Relaxed structures from a DFT study of the reaction Si4H10(g) → Si2H5* + Si2H5* (dissociative adsorption; Si2H5 goes to the Ge rest atom and Si2H5 to the Ge adatom) at an adatom and the nearest rest atom (bare Ge and bare Ge) on clean Ge(111)-2×2 with adatoms

They can include metastable forms and reference structures, such as a clean host or a free molecule. Learned potentials proposed many of the starting structures, and made any amorphous part.

A slab (Ge99H22Si4), relaxed in r2SCAN+rVV10 with the first 36 atoms held:
125
Lattice="13.8573 0 0 6.9286 12.0007 0 0 0 30" pbc="T T F"
H 0 0 6
H 6.929 0 6
H 3.464 2 6
H 10.393 2 6
H 6.929 4 6
H 13.857 4 6
H 3.464 6 6
H 10.393 6 6
H 6.929 8.001 6
H 13.857 8.001 6
H 10.393 10.001 6
H 17.322 10.001 6
Ge 0 0 7.54
Ge 6.929 0 7.54
Ge 3.464 2 7.54
Ge 10.393 2 7.54
Ge 6.929 4 7.54
Ge 13.857 4 7.54
Ge 3.464 6 7.54
Ge 10.393 6 7.54
Ge 6.929 8.001 7.54
Ge 13.857 8.001 7.54
Ge 10.393 10.001 7.54
Ge 17.322 10.001 7.54
Ge 2.309 0 8.357
Ge 9.238 0 8.357
Ge 5.774 2 8.357
Ge 12.703 2 8.357
Ge 2.309 4 8.357
Ge 9.238 4 8.357
Ge 5.774 6 8.357
Ge 12.703 6 8.357
Ge 9.238 8.001 8.357
Ge 16.167 8.001 8.357
Ge 5.774 10.001 8.357
Ge 12.703 10.001 8.357
Ge 2.305 0.009 10.807
Ge 5.774 2.001 10.76
Ge 12.711 2 10.808
Ge 2.305 3.994 10.808
Ge 9.234 4.009 10.807
Ge 5.782 6.001 10.808
Ge 12.703 6 10.76
Ge 9.235 7.994 10.807
Ge 16.162 8.008 10.807
Ge 5.773 10 10.76
Ge 12.712 10.001 10.808
Ge 16.162 11.993 10.808
Ge 4.63 0.02 11.595
Ge 8.061 2 11.595
Ge 4.63 3.98 11.597
Ge 11.56 4.019 11.595
Ge 14.99 6 11.598
Ge 4.629 8.02 11.598
Ge 11.561 7.979 11.596
Ge 8.06 10 11.594
Ge 18.488 11.979 11.597
Ge 1.155 2.001 11.668
Ge 8.085 6 11.667
Ge 15.013 9.999 11.67
Ge 4.659 0.073 14.045
Ge 7.999 2.002 14.045
Ge 4.661 3.926 14.048
Ge 11.591 4.075 14.046
Ge 11.592 7.925 14.046
Ge 18.516 8.075 14.049
Ge 7.997 10.002 14.044
Ge 18.518 11.925 14.049
Ge 15.011 2.003 14.143
Ge 8.085 6.002 14.14
Ge 14.926 6.003 14.05
Ge 15.013 10.001 14.146
Ge 10.395 1.999 14.475
Ge 3.465 5.998 14.482
Ge 10.392 9.996 14.471
Ge 0.005 0.008 14.999
Ge 3.455 1.999 15.002
Ge 6.934 4.009 14.997
Ge 13.861 3.994 15.004
Ge 10.386 5.999 15.001
Ge 6.932 7.993 14.996
Ge 13.862 8.009 15.007
Ge 17.314 10 15.011
Ge 13.86 11.995 14.995
Ge 10.389 2.016 16.867
Ge 17.306 6.022 16.875
Ge 10.379 10.016 16.86
Ge 6.845 0.147 17.492
Ge 3.625 2.007 17.504
Ge 6.842 3.869 17.497
Ge 13.771 4.151 17.509
Ge 10.56 6.008 17.503
Ge 13.766 7.866 17.51
Ge 6.843 8.149 17.496
Ge 17.489 10.011 17.517
Ge 20.699 11.862 17.499
Ge 9.29 0.101 18.029
Ge 12.596 2.003 18.026
Ge 9.287 3.918 18.033
Ge 16.218 4.098 18.033
Ge 5.662 6.008 18.026
Ge 9.287 8.094 18.019
Ge 12.586 10.01 18.019
Ge 9.285 11.915 18.035
Ge 16.212 7.923 18.051
Ge 5.777 2.007 18.735
Ge 12.7 6.006 18.764
Ge 5.786 10.002 18.758
Ge 10.388 2.002 19.462
Ge 3.465 6.003 19.469
Ge 10.386 10 19.456
H 14.539 10.41 20.125
H 4.272 0.338 21.163
H 7.956 1.798 21.318
H 17.907 11.381 21.434
H 17.563 8.989 21.462
Si 14.824 10.642 21.572
Si 17.092 10.285 22.018
H 4.568 2.543 22.112
Si 7.272 0.811 22.198
Si 4.95 1.113 22.235
H 14.009 9.659 22.341
H 4.451 0.6 23.542
H 17.295 10.279 23.49
H 7.786 1.027 23.582

A slab (Ge99H22Si4), relaxed in r2SCAN+rVV10 with the first 36 atoms held:
125
Lattice="13.8573 0 0 6.9286 12.0007 0 0 0 30" pbc="T T F"
H 0 0 6
H 6.929 0 6
H 3.464 2 6
H 10.393 2 6
H 6.929 4 6
H 13.857 4 6
H 3.464 6 6
H 10.393 6 6
H 6.929 8.001 6
H 13.857 8.001 6
H 10.393 10.001 6
H 17.322 10.001 6
Ge 0 0 7.54
Ge 6.929 0 7.54
Ge 3.464 2 7.54
Ge 10.393 2 7.54
Ge 6.929 4 7.54
Ge 13.857 4 7.54
Ge 3.464 6 7.54
Ge 10.393 6 7.54
Ge 6.929 8.001 7.54
Ge 13.857 8.001 7.54
Ge 10.393 10.001 7.54
Ge 17.322 10.001 7.54
Ge 2.309 0 8.357
Ge 9.238 0 8.357
Ge 5.774 2 8.357
Ge 12.703 2 8.357
Ge 2.309 4 8.357
Ge 9.238 4 8.357
Ge 5.774 6 8.357
Ge 12.703 6 8.357
Ge 9.238 8.001 8.357
Ge 16.167 8.001 8.357
Ge 5.774 10.001 8.357
Ge 12.703 10.001 8.357
Ge 2.304 0.008 10.806
Ge 5.774 2.001 10.76
Ge 12.711 2 10.808
Ge 2.305 3.993 10.808
Ge 9.235 4.009 10.806
Ge 5.783 6.001 10.808
Ge 12.704 6 10.761
Ge 9.235 7.994 10.807
Ge 16.164 8.007 10.807
Ge 5.773 10 10.761
Ge 12.712 10.001 10.808
Ge 16.163 11.993 10.808
Ge 4.63 0.019 11.592
Ge 8.063 2.001 11.592
Ge 4.631 3.98 11.597
Ge 11.561 4.02 11.597
Ge 14.991 5.999 11.598
Ge 4.631 8.019 11.599
Ge 11.561 7.98 11.596
Ge 8.061 10 11.596
Ge 18.489 11.979 11.598
Ge 1.155 1.999 11.669
Ge 8.085 6.001 11.668
Ge 15.015 9.998 11.667
Ge 4.659 0.075 14.042
Ge 8.002 2.004 14.041
Ge 4.662 3.927 14.048
Ge 11.592 4.076 14.048
Ge 11.592 7.926 14.047
Ge 7.998 10.001 14.047
Ge 18.52 11.926 14.049
Ge 1.154 2.001 14.145
Ge 8.085 6.004 14.143
Ge 14.928 6.001 14.05
Ge 4.661 8.076 14.051
Ge 15.016 9.999 14.141
Ge 10.396 2 14.476
Ge 3.467 5.999 14.483
Ge 10.395 9.998 14.472
Ge 0.005 0.006 15.004
Ge 3.456 1.999 15.001
Ge 6.935 4.009 14.997
Ge 13.862 3.993 15.006
Ge 10.387 6 15.003
Ge 6.933 7.994 15.004
Ge 13.863 8.007 15.003
Ge 17.315 10.001 15.01
Ge 13.862 11.994 14.979
Ge 10.386 2.01 16.866
Ge 17.309 6.016 16.876
Ge 10.367 10.012 16.862
Ge 6.847 0.138 17.469
Ge 3.624 2.006 17.502
Ge 6.844 3.866 17.496
Ge 13.771 4.147 17.51
Ge 10.56 6.011 17.504
Ge 13.768 7.86 17.506
Ge 6.841 8.148 17.508
Ge 17.489 10.009 17.516
Ge 20.696 11.858 17.506
Ge 9.285 0.097 18.028
Ge 12.591 1.999 18.028
Ge 9.286 3.919 18.028
Ge 16.218 4.095 18.037
Ge 5.663 6.003 18.032
Ge 16.213 7.921 18.043
Ge 9.287 8.097 18.033
Ge 12.587 10.004 18.002
Ge 9.284 11.917 18.039
Ge 5.784 1.99 18.717
Ge 12.701 6.003 18.763
Ge 5.777 10.002 18.77
Ge 10.379 2.006 19.46
Ge 17.319 6.002 19.471
Ge 10.404 10.008 19.458
H 13.984 11.146 20.267
H 16.926 9.586 21.051
H 3.996 1.084 21.35
H 7.826 2.538 21.358
H 4.47 3.446 21.566
Si 14.39 11.397 21.678
H 17.566 11.826 21.677
Si 16.616 10.72 21.965
Si 4.737 2.101 22.141
Si 7.035 1.629 22.232
H 13.521 10.531 22.528
H 16.83 10.273 23.366
H 4.197 2.075 23.53
H 7.512 1.843 23.63

A slab (Ge99H22Si4), relaxed in r2SCAN+rVV10 with the first 36 atoms held:
125
Lattice="13.8573 0 0 6.9286 12.0007 0 0 0 30" pbc="T T F"
H 0 0 6
H 6.929 0 6
H 3.464 2 6
H 10.393 2 6
H 6.929 4 6
H 13.857 4 6
H 3.464 6 6
H 10.393 6 6
H 6.929 8.001 6
H 13.857 8.001 6
H 10.393 10.001 6
H 17.322 10.001 6
Ge 0 0 7.54
Ge 6.929 0 7.54
Ge 3.464 2 7.54
Ge 10.393 2 7.54
Ge 6.929 4 7.54
Ge 13.857 4 7.54
Ge 3.464 6 7.54
Ge 10.393 6 7.54
Ge 6.929 8.001 7.54
Ge 13.857 8.001 7.54
Ge 10.393 10.001 7.54
Ge 17.322 10.001 7.54
Ge 2.309 0 8.357
Ge 9.238 0 8.357
Ge 5.774 2 8.357
Ge 12.703 2 8.357
Ge 2.309 4 8.357
Ge 9.238 4 8.357
Ge 5.774 6 8.357
Ge 12.703 6 8.357
Ge 9.238 8.001 8.357
Ge 16.167 8.001 8.357
Ge 5.774 10.001 8.357
Ge 12.703 10.001 8.357
Ge 2.305 0.008 10.807
Ge 5.775 1.999 10.759
Ge 12.711 2 10.807
Ge 2.305 3.992 10.808
Ge 9.234 4.008 10.807
Ge 5.783 6 10.807
Ge 12.704 6 10.759
Ge 9.234 7.992 10.807
Ge 16.163 8.008 10.807
Ge 5.774 10 10.76
Ge 12.712 10 10.807
Ge 16.163 11.993 10.808
Ge 4.631 0.018 11.595
Ge 8.062 1.999 11.596
Ge 4.632 3.979 11.595
Ge 11.561 4.019 11.594
Ge 14.99 6 11.596
Ge 4.631 8.019 11.596
Ge 11.56 7.979 11.595
Ge 8.061 9.999 11.595
Ge 18.489 11.979 11.596
Ge 1.154 1.999 11.667
Ge 8.084 6 11.668
Ge 15.013 9.999 11.67
Ge 4.661 0.073 14.046
Ge 8 2 14.047
Ge 4.663 3.925 14.045
Ge 11.591 4.074 14.045
Ge 14.927 6.001 14.047
Ge 11.592 7.925 14.046
Ge 4.661 8.074 14.047
Ge 7.999 10.001 14.046
Ge 18.521 11.925 14.046
Ge 15.01 2.001 14.142
Ge 8.084 6.001 14.144
Ge 15.013 10.001 14.144
Ge 10.397 1.997 14.474
Ge 3.466 5.997 14.474
Ge 10.395 9.997 14.475
Ge 0.006 0.006 15.001
Ge 3.454 1.998 14.996
Ge 6.935 4.007 15.001
Ge 13.861 3.994 15.001
Ge 10.386 5.998 15.002
Ge 6.932 7.993 15.001
Ge 13.863 8.007 15.003
Ge 17.315 10 15.003
Ge 13.862 11.994 15
Ge 10.388 2.018 16.865
Ge 17.312 6.015 16.866
Ge 10.383 10.016 16.866
Ge 6.842 0.148 17.5
Ge 3.623 2.008 17.495
Ge 6.84 3.864 17.502
Ge 13.772 4.152 17.505
Ge 10.559 6.009 17.504
Ge 13.765 7.862 17.505
Ge 6.841 8.151 17.502
Ge 17.486 10.01 17.504
Ge 20.697 11.858 17.504
Ge 9.29 0.102 18.023
Ge 12.599 2.003 18.022
Ge 9.287 3.917 18.033
Ge 16.218 4.098 18.028
Ge 5.663 6.006 18.026
Ge 16.212 7.919 18.028
Ge 9.287 8.096 18.022
Ge 12.592 10.006 18.028
Ge 9.287 11.917 18.035
Ge 5.764 2.005 18.74
Ge 12.7 6.005 18.763
Ge 19.629 10.003 18.763
Ge 10.399 2.005 19.459
Ge 17.317 6.006 19.459
Ge 10.395 9.999 19.46
H 14.794 10.462 20.171
H 16.928 9.555 20.842
H 7.827 2.501 21.199
H 12.318 11.68 21.237
Si 15.654 10.136 21.342
H 4.334 1.708 22.037
H 14.944 9.108 22.15
H 10.505 0.576 22.322
Si 5.412 0.722 22.297
Si 7.532 1.7 22.419
Si 9.159 0.03 22.657
H 5.137 0.05 23.598
H 7.597 2.614 23.593
H 16.125 11.599 24.082
